a free-standing (111) film of 5 cation layers cut from polar orthorhombic (Pca21) HfO2, polar axis c, with 1 × (O replaced by N on the positive face and O replaced by F on the negative face) per 45 Å² cell | r2SCAN+rVV10 (remark: not checked against measurements) | mean bond length of N bound to 4 cations (inside the film) 2.13 Å | mean Bader charge of N bound to 4 cations (inside the film) -1.66 e
free-standing (0001) film of 4 cation layers cut from layered hexagonal (P63/mmc) GaN, indices defined for lattice constants 3.3, 3.3, 4.7 Å, nothing adsorbed | r2SCAN+rVV10 (remark: not checked against measurements) | average M–N_4c bond length at the lower-vacuum-level surface 2.01 angstrom | average Bader charge of N bonded to 4 cations at the surface with the lower vacuum level -1.61 e
slab model of the monoclinic ZrO$_2$ (100) surface (P21/c, free-standing, 6 cation layers), with 1 NH in place of 1 O per face in a 28 Å² surface unit cell | r2SCAN+rVV10 (remark: not checked against measurements) | mean bond length of N bound to 4 cations (inside the film) 2.12 Å | mean Bader charge of N bound to 4 cations (inside the film) -1.63 e
polar o-phase (Pca21) Hf$_{0.5}$Zr$_{0.5}$O$_2$ (101) film with 8 layers of metal ions and vacuum on both sides, polar axis c, Hf and Zr in alternate planes, with 1 × (O replaced by N on the positive face and H⁺ added on the negative face) per 37 Å² cell | r2SCAN+rVV10 (remark: not checked against measurements) | mean bond length of N bound to 4 cations (inside the film) 2.13 Å | mean Bader charge of N bound to 4 cations (inside the film) -1.67 e